Calculated properties

Crystal & Theory & Remark & Result \\
\hline
PdCoO2(01-12)/LaYO3(100) interface, coincidence cell 2 & r2SCAN+rVV10 & this method failed a lab check: work of separation & work of separation 1.77 J/m² \\
P-42m AgIn5Se8(001) on Pnma SrZrO3(010) & r2SCAN+rVV10 with HSE06 band edges & - & VBO (AgIn5Se8 − SrZrO3) 0.476 eV; CBO (AgIn5Se8 − SrZrO3) -3.65 eV \\